Simulation summary

| Compound | Symmetry | Case | measured | Functional | Remark | Result |
|---|---|---|---|---|---|---|
| Al₁₁AuTi₄ | I4/mmm, No. 139 | (111) facet | - | r2SCAN meta-GGA | - | E_vac − E_F 4.5 eV |
| Hf₃Lu₆N₁₀ | C2/m, No. 12 | anion: N | - | r2SCAN meta-GGA | - | ΔE_rxn for hydrolytic decomposition yielding NH₃ -1.66 eV per H₂O |
| Ga₂S₃ | C222₁, No. 20 | - | Ga2S3 (α): optical gap 3.42 eV (77 K) | DD-RSH-CAM with spin-orbit coupling | - | calculated electronic band gap 3.2 eV |
| Fe₃LaSi₂ | P6₃/mmc, No. 194 | - | - | r2SCAN meta-GGA | - | highest magnetic moment on any atom 2.76 Bohr magnetons; volume magnetization μ_0M 0.74 T; absolute DOS spin polarization at E_F 13 %; energetic preference for ferromagnetism over the lowest-lying alternative ordering 11 meV per magnetic atom |
| GdNaI₄ | P2/m, No. 10 | - | - | r2SCAN meta-GGA | - | ΔE vs. competing phases 36 meV atom⁻¹ |
| LuHO | F-43m, No. 216 | - | - | r2SCAN meta-GGA | - | V/N 11 A^3/atom |
| Al₁₇ZnTiAs₁₉ | P1, No. 1 | (41-1) facet | - | r2SCAN meta-GGA | - | r2SCAN-calculated energy of nondissociative adsorption of H₂ -0.41 eV |
| Mo₂Te₃Se | P2₁/m, No. 11 | - | - | r2SCAN+rVV10 | - | crystallographic density D_x 7.37 g/cm^3; ΔE vs. competing phases 15 meV atom⁻¹; atomization energy per atom 4.11 eV per atom |
| AlGaBe₂As₂Te₂ | Pm, No. 6 | - | - | r2SCAN+rVV10 | - | calculated electronic band gap 1.6 eV |
| LuBa₂HO₃ | P4/nmm, No. 129 | - | - | HSE06 hybrid DFT | - | calculated electronic band gap 4.7 eV |
| GaPd₇Fe₄ | Pmmm, No. 47 | - | - | r2SCAN meta-GGA | the magnetic order is undecided | highest magnetic moment on any atom 3.42 Bohr magnetons; volume magnetization μ_0M 0.00 T; absolute DOS spin polarization at E_F 0.00 %; energetic preference for ferromagnetism over the lowest-lying alternative ordering -1 meV per magnetic atom |
| GaMn₃C | Pm-3m, No. 221 | - | - | r2SCAN meta-GGA | - | shear modulus of elasticity 70 GPa; E-modulus 174 GPa |